formula & symmetry & theory & remark & result \\
\hline
CuLaN & No. 131 & MACE-MPA-0 (machine-learned potential) & - & elastic constant C44 31.99 GPa; Poisson's ratio (Hill average) 0.308; longitudinal speed of sound in a polycrystal 4.415 km/s; transverse speed of sound in a polycrystal 2.325 km/s; elastic Debye temperature 301.4 K \\
As₂B₄BiN & No. 82 & SevenNet-l3i5 (machine-learned potential) & - & elastic constant C44 94.89 GPa; Poisson's ratio (Hill average) 0.284; longitudinal speed of sound in a polycrystal 5.882 km/s; transverse speed of sound in a polycrystal 3.233 km/s; elastic Debye temperature 448.0 K \\
C₂Nb₃VZn₂ & No. 156 & SevenNet-0 (machine-learned potential) & - & elastic constant C44 53.16 GPa; Poisson's ratio (Hill average) 0.350; longitudinal speed of sound in a polycrystal 5.549 km/s; transverse speed of sound in a polycrystal 2.665 km/s; elastic Debye temperature 368.4 K \\
IrScSn & No. 216 & GGA-PBEsol & - & elastic constant C44 32.71 GPa; Drude plasma energy (mean over directions) 4.374 eV; resistivity times mean free path, ρλ (mean over directions) 9.649 10⁻¹⁶ Ω m²; Poisson's ratio (Hill average) 0.365; longitudinal speed of sound in a polycrystal 4.346 km/s; transverse speed of sound in a polycrystal 2.005 km/s \\
IrSiSr & No. 129 & MACE-MPA-0 (machine-learned potential) & doubtful: it relaxed to a cell whose proportions differ from the given one's by over 8% & elastic constant C44 33.21 GPa; Poisson's ratio (Hill average) 0.156; longitudinal speed of sound in a polycrystal 3.436 km/s; transverse speed of sound in a polycrystal 2.194 km/s; elastic Debye temperature 251.1 K \\
ordered GeS₀.₂₅Se₀.₇₅ & No. 166 & r²SCAN & - & elastic constant C44 66.99 GPa; Poisson's ratio (Hill average) 0.195; longitudinal speed of sound in a polycrystal 4.890 km/s; transverse speed of sound in a polycrystal 3.011 km/s; elastic Debye temperature 355.6 K \\
KLiSe & No. 129 & GGA-PBEsol & - & elastic constant C44 13.82 GPa; Poisson's ratio (Hill average) 0.243; longitudinal speed of sound in a polycrystal 4.062 km/s; transverse speed of sound in a polycrystal 2.366 km/s; elastic Debye temperature 271.7 K \\
HfTiN2 & I41/amd & SevenNet-0 (machine-learned potential) & - & elastic constant C44 69.13 GPa; Poisson's ratio (Hill average) 0.332; longitudinal speed of sound in a polycrystal 6.696 km/s; transverse speed of sound in a polycrystal 3.362 km/s; elastic Debye temperature 508.5 K \\
Mg2Sc2Ag3Zn & P-4m2 & PET-OMat-S (machine-learned potential) & - & elastic constant C44 44.16 GPa; Poisson's ratio (Hill average) 0.326; longitudinal speed of sound in a polycrystal 4.327 km/s; transverse speed of sound in a polycrystal 2.200 km/s; elastic Debye temperature 275.2 K \\
Cd₂HgS₅Zn₂ & No. 160 & MACE-MPA-0 (machine-learned potential) & - & elastic constant C44 15.67 GPa; Poisson's ratio (Hill average) 0.343; longitudinal speed of sound in a polycrystal 4.010 km/s; transverse speed of sound in a polycrystal 1.960 km/s; elastic Debye temperature 227.5 K \\
aluminum niobate & No. 119 & PET-OMat-S (machine-learned potential) & - & elastic constant C44 46.44 GPa; Poisson's ratio (Hill average) 0.337; longitudinal speed of sound in a polycrystal 7.691 km/s; transverse speed of sound in a polycrystal 3.813 km/s; elastic Debye temperature 557.9 K \\
TaNbZnNi & P4mm & PET-OMat-S (machine-learned potential) & - & elastic constant C44 70.79 GPa; Poisson's ratio (Hill average) 0.391; longitudinal speed of sound in a polycrystal 4.425 km/s; transverse speed of sound in a polycrystal 1.874 km/s; elastic Debye temperature 253.8 K \\
AgBaSiZn₂ & No. 107 & PET-OMAD-S (machine-learned potential) & - & elastic constant C44 32.40 GPa; Poisson's ratio (Hill average) 0.378; longitudinal speed of sound in a polycrystal 3.441 km/s; transverse speed of sound in a polycrystal 1.522 km/s; elastic Debye temperature 185.4 K \\
AsMg₂Rb₂Sb & No. 99 & PET-OMat-S (machine-learned potential) & - & elastic constant C44 10.35 GPa; Poisson's ratio (Hill average) 0.227; longitudinal speed of sound in a polycrystal 3.297 km/s; transverse speed of sound in a polycrystal 1.959 km/s; elastic Debye temperature 202.9 K \\
ordered Zr₄Al₀.₅Ga₀.₅ & No. 83 & PET-OMat-S (machine-learned potential) & - & elastic constant C44 53.04 GPa; Poisson's ratio (Hill average) 0.333; longitudinal speed of sound in a polycrystal 4.485 km/s; transverse speed of sound in a polycrystal 2.243 km/s; elastic Debye temperature 269.4 K \\
AlAu₂GaZr₂ & No. 187 & MACE-MPA-0 (machine-learned potential) & - & elastic constant C44 67.87 GPa; Poisson's ratio (Hill average) 0.287; longitudinal speed of sound in a polycrystal 4.522 km/s; transverse speed of sound in a polycrystal 2.473 km/s; elastic Debye temperature 310.6 K \\
ordered In₀.₇₅Ga₀.₂₅Sb & No. 160 & PET-OMat-S (machine-learned potential) & - & elastic constant C44 15.90 GPa; Poisson's ratio (Hill average) 0.296; Vickers hardness (empirical estimate) 2.732 GPa; longitudinal speed of sound in a polycrystal 3.418 km/s; transverse speed of sound in a polycrystal 1.839 km/s; elastic Debye temperature 186.9 K \\
As₂Cs₅Cu & No. 166 & PET-OMat-S (machine-learned potential) & - & elastic constant C44 2.29 GPa; highest zone-centre vibration of the computed cell 230.1 cm⁻¹; Poisson's ratio (Hill average) 0.353; longitudinal speed of sound in a polycrystal 2.084 km/s; transverse speed of sound in a polycrystal 0.992 km/s; elastic Debye temperature 96.66 K \\
Ga2AlBN4 & P3m1 & PET-OMat-S (machine-learned potential) & - & elastic constant C44 98.10 GPa; Poisson's ratio (Hill average) 0.368; Vickers hardness (empirical estimate) 8.688 GPa; longitudinal speed of sound in a polycrystal 7.568 km/s; transverse speed of sound in a polycrystal 3.457 km/s; elastic Debye temperature 537.4 K \\
In₂Ir & No. 123 & SevenNet-l3i5 (machine-learned potential) & doubtful: it relaxed to a cell whose proportions differ from the given one's by over 8% & elastic constant C44 15.62 GPa; Poisson's ratio (Hill average) 0.375; longitudinal speed of sound in a polycrystal 3.272 km/s; transverse speed of sound in a polycrystal 1.465 km/s; elastic Debye temperature 176.5 K \\
AsLiSn & No. 166 & LDA & - & elastic constant C44 38.36 GPa; Poisson's ratio (Hill average) 0.230; longitudinal speed of sound in a polycrystal 4.104 km/s; transverse speed of sound in a polycrystal 2.430 km/s; elastic Debye temperature 288.6 K \\
Ge₄HfNi₂Zr & No. 99 & MACE-MPA-0 (machine-learned potential) & - & elastic constant C44 91.01 GPa; Poisson's ratio (Hill average) 0.254; longitudinal speed of sound in a polycrystal 4.981 km/s; transverse speed of sound in a polycrystal 2.862 km/s; elastic Debye temperature 373.7 K \\
Br₆GeRbSc & No. 149 & GGA-PBEsol & - & elastic constant C44 5.52 GPa; highest zone-centre vibration of the computed cell 253.1 cm⁻¹; Poisson's ratio (Hill average) 0.335; longitudinal speed of sound in a polycrystal 2.372 km/s; transverse speed of sound in a polycrystal 1.182 km/s; elastic Debye temperature 120.0 K \\
CaGaGePd & No. 160 & PET-MAD-S 1.6 (machine-learned potential) & - & elastic constant C44 26.40 GPa; Poisson's ratio (Hill average) 0.340; longitudinal speed of sound in a polycrystal 4.216 km/s; transverse speed of sound in a polycrystal 2.077 km/s; elastic Debye temperature 252.7 K \\
ordered InAs₀.₆Sb₀.₄ & No. 160 & PET-MAD-S 1.6+D3(BJ) (machine-learned potential) & - & elastic constant C44 20.00 GPa; Poisson's ratio (Hill average) 0.312; Vickers hardness (empirical estimate) 3.345 GPa; longitudinal speed of sound in a polycrystal 3.774 km/s; transverse speed of sound in a polycrystal 1.974 km/s; elastic Debye temperature 210.6 K \\
Ru5IrNi3 & P31m & PET-OMat-S (machine-learned potential) & - & elastic constant C44 112.7 GPa; Poisson's ratio (Hill average) 0.276; longitudinal speed of sound in a polycrystal 5.914 km/s; transverse speed of sound in a polycrystal 3.288 km/s; elastic Debye temperature 462.6 K \\
Cd₃STe₃Zn & No. 156 & LDA & - & elastic constant C44 13.43 GPa; Poisson's ratio (Hill average) 0.376; longitudinal speed of sound in a polycrystal 3.391 km/s; transverse speed of sound in a polycrystal 1.513 km/s; elastic Debye temperature 164.1 K \\
Zr2VC & P-6m2 & SevenNet-0 (machine-learned potential) & - & elastic constant C44 16.14 GPa; Poisson's ratio (Hill average) 0.371; longitudinal speed of sound in a polycrystal 4.930 km/s; transverse speed of sound in a polycrystal 2.235 km/s; elastic Debye temperature 294.7 K \\
CaAl2As2 & R-3m & PET-OMAD-S (machine-learned potential) & - & elastic constant C44 37.03 GPa; Poisson's ratio (Hill average) 0.226; longitudinal speed of sound in a polycrystal 5.625 km/s; transverse speed of sound in a polycrystal 3.347 km/s; elastic Debye temperature 388.5 K \\
AsIn₄P₂Sb & No. 156 & vdW-DF2 & - & elastic constant C44 17.06 GPa; Poisson's ratio (Hill average) 0.275; Vickers hardness (empirical estimate) 3.010 GPa; longitudinal speed of sound in a polycrystal 3.726 km/s; transverse speed of sound in a polycrystal 2.078 km/s; elastic Debye temperature 216.3 K \\
ZnZr2N & R3m & PET-OMat-S (machine-learned potential) & - & elastic constant C44 45.79 GPa; Poisson's ratio (Hill average) 0.275; longitudinal speed of sound in a polycrystal 5.298 km/s; transverse speed of sound in a polycrystal 2.954 km/s; elastic Debye temperature 384.8 K \\
FeTi₂V₃ & No. 166 & MACE-MPA-0 (machine-learned potential) & doubtful: it relaxed to a cell whose proportions differ from the given one's by over 8% & elastic constant C44 70.01 GPa; Poisson's ratio (Hill average) 0.335; longitudinal speed of sound in a polycrystal 6.181 km/s; transverse speed of sound in a polycrystal 3.080 km/s; elastic Debye temperature 424.3 K \\